Computed values

Within GGA-PBEsol, AlV₇N₂ (#225) is found to have a compression modulus of 235 GPa.

Within HSE, ordered In₂.₅Al₀.₅N₂Sb (#156) is found to have a calculated energy gap of 0.00 eV.

Within MACE-MPA-0 (machine-learned potential), NaBaZnBi (F-43m) is found to have a compression modulus of 22 GPa.

Within PET-OMat-S (machine-learned potential), PdVN₂ (#122) is found to have a C44 of 23.58 GPa, a Poisson's ratio (Voigt–Reuss–Hill average) of 0.435, a longitudinal wave speed cL in a polycrystal of 5.684 km s⁻¹, a speed of sound (shear waves, polycrystal) of 1.928 km s⁻¹ and a Debye temperature (elastic) of 284.0 K.